Simulation summary

| Crystal | Symmetry | Method | Remark | Mixing enthalpy with respect to I4/mmm LuNi₂B₂C and I4/mmm LuFe₂B₂C [meV per atom] |
|---|---|---|---|---|
| Lu2FeNi3B4C2 | C222 | PBE | doubtful: it includes the strain energy of another functional's geometry | -13.10 |